Calculated properties

HSE06 gives CdHfF6 (space group #143) a theoretical band gap of 5.89 eV. HSE06 predicts that SrB2MnO6 (space group #148) (parallel spin alignment) has a theoretical band gap of 3.66 eV. HSE06+D3(BJ) predicts that In2AlGa3Se6 (space group #1) (atomic ordering with P1 symmetry) has a theoretical band gap of 1.65 eV. SOGGA predicts that Ba2PbO2S2 (space group #11) has a theoretical band gap of 1.26 eV. rev-vdW-DF2 predicts that LuNi3Si2 (space group #191) ((0001) plane strained biaxially by +1.5%, remaining dimensions unchanged) has a theoretical band gap of 0.00 eV. PBEsol gives CoPtNi3Al5 (space group #99) (P4mm atomic arrangement with 18% mixed pairs) a theoretical band gap of 0.00 eV. vdW-DF-C09 gives Fe7Pt (space group #47) a theoretical band gap of 0.00 eV. PBEsol predicts that tetragonal CaTiO3 perovskite (-0.75% axial strain in the [001] direction) has a theoretical band gap of 2.33 eV. Measurements on unstrained CaTiO3 (perovskite, Pnma) find a band gap of 3.5 eV (approximate). M06-SX predicts that Ba3Mg4Zn2Sb6 (space group #157) has a theoretical band gap of 1.13 eV. r2SCAN gives an atomically thin sheet of SnGeSb4Se8 a theoretical band gap of 0.18 eV. GFN1-xTB (tight binding) predicts that B6P5As (space group Cm) has a theoretical band gap of 1.94 eV. PBEsol+DMFT gives Mg2CuAs2O8 (space group #2) a theoretical band gap of 3.57 eV. r2SCAN50 predicts that Ba2SrS3 (space group P-3m1) has a theoretical band gap of 5.58 eV. r2SCAN gives TiGa2F8 (space group #12) a theoretical band gap of 2.25 eV. BEEF-vdW gives ScU3Cu8Si8 (space group #107) a theoretical band gap of 0.00 eV. HSE06+D3(BJ) gives C2N4O4S3 (space group #15) a theoretical band gap of 2.63 eV. LDA gives TlYbS2 (space group #194) (with the lattice vectors of CsYbS2) a theoretical band gap of 0.00 eV. GLLB-SC gives wurtzite-derived Mg2SbN3 (space group #36) a theoretical band gap of 3.15 eV. M06-SX predicts that gamma-CsPbI3 has a theoretical band gap of 3.48 eV. HSEsol predicts that SrAg6F8 (space group R-3) has a theoretical band gap of 2.31 eV. HSEsol predicts that Pt4MgGa5 (space group #8) (+1% axial strain in the [001] direction) has a theoretical band gap of 0.00 eV. r2SCAN-L predicts that Pt5Ni3 (space group #119) has a theoretical band gap of 0.00 eV. r2SCAN predicts that fcc NpH2 (+0.8% isotropic strain within the (001) plane) (remark: not the ground state) has a theoretical band gap of 0.00 eV. HSE06 gives Co4Hf2Si3Ge (space group #38) a theoretical band gap of 0.00 eV. HSE06 gives TiV3Co4Ge4 (space group #6) a theoretical band gap of 0.00 eV. HSE06 predicts that Cs2Te5 (space group #12) has a theoretical band gap of 1.24 eV. r2SCAN gives Ir8Ni3 (space group #12) (-0.75% axial strain in the [001] direction) a theoretical band gap of 0.00 eV. HSE06 predicts that Ta3NbO10 (space group #1) ([100] axis strained by +3%, remaining dimensions unchanged) has a theoretical band gap of 4.39 eV. BEEF-vdW gives Sr2Cu2BiSb (space group #115) a theoretical band gap of 0.00 eV. QSGW predicts that Ca2ScAsO6 (space group #225) has a theoretical band gap of 7.68 eV. r2SCAN gives Hf2PtNi3Al2 (space group #156) a theoretical band gap of 0.00 eV. PBEsol+DMFT gives full-Heusler CrCo2Ge ((110) plane strained biaxially by -4.5%, remaining dimensions unchanged) a theoretical band gap of 0.00 eV.